- 4H-silicon carbide [P63mc, no. 186], B at the C position complexed with Cl at the C position (BC–ClC), 4H polytype, charge -1, spin 1/2, on the hexagonal site of C and the quasi-cubic site of C, about C1 symmetry, nucleus: Cl with 3 Si at 2.20 to 2.45 Å, part of the defect, 2.45 Å from the atom with the most spin: DD-PBE0 on HSE06 geometries ³⁵Cl quadrupole coupling constant 17.1 MHz, spin-up minus spin-down electron count in the atom's Voronoi cell 0.017 electrons
- α-Al2O3 [R-3c], Cl on O's site next to Zr on Al's site, charge 0, spin 1, about C1 symmetry, nucleus: Cl with 3 Al at 2.11 to 2.26 Å and 1 Zr at 2.35 Å, part of the defect, 2.35 Å from the atom with the most spin: r2SCAN on HSE06 geometries (remark: the ground state is unsure) ³⁵Cl quadrupole coupling constant 16.3 MHz, spin-up minus spin-down electron count in the atom's Voronoi cell 0.136 electrons
- m-zirconia, Cl at the O position complexed with N at the O position (ClO–NO), charge -1, spin 1/2, on the O site with 4 Zr at a mean 2.21 Å and the O site with 3 Zr at a mean 2.09 Å, about C1 symmetry, nucleus: Cl with 3 Zr at 2.42 to 2.63 Å, 2 O at 2.63 to 2.69 Å and 1 N at 2.70 Å, part of the defect, 2.42 Å from the atom with the most spin: PBEsol on HSE06 geometries ³⁵Cl quadrupole coupling constant 11.0 MHz, spin-up minus spin-down electron count in the atom's Voronoi cell 0.014 electrons